r2SCAN gives a neutral N vacancy in SrCaN2 [C2/m] (N-rich) an E_form of 1.78 eV.

r2SCAN predicts that a neutral O vacancy in HgV4O10 [C2/m] (O-rich) has an E_form of 2.48 eV.